Crystal  Space group  Case  Theory  Result
intermetallic NbNiSn(110) surface  F-43m  slab thickness = 8.4 Å  MACE-MPA-0 (machine-learned potential)  γ_surf 1.65 J/m2
lanthanum rhodium germanide (LaRhGe)  C2/m  (001) surface, slab thickness = 15.6 Å  r2SCAN  work function φ 2.55 eV
intermetallic Sc2RhGa8  Cmmm  neutral v(Ga) (site 2 of 3), relative to the pure elements, supercell of 33 atoms  r2SCAN  defect formation enthalpy ΔHf 1.06 eV
potassium aluminum sulfide (KAlS2)  C2/c  (001) surface, slab thickness = 7.6 Å  PBEsol  electron affinity χ 2.68 eV